orthorhombic Ta4Ga2N in Pbam by r²SCAN+rVV10 => volume 15.3 Å³ per atom